Calculated properties

crystal  space group  method  result
PaO3  R-3m  r²SCAN  ΔHf -2.81 eV per atom
KThI4  C2/c  HSE06  theoretical VBM–CBM gap 0.00 eV
VFe2Ru  P4mm  r²SCAN  magnetization M 1.21 μB/atom
CaFeN2  I-42d  PBE  magnetization M 0.00 μB/atom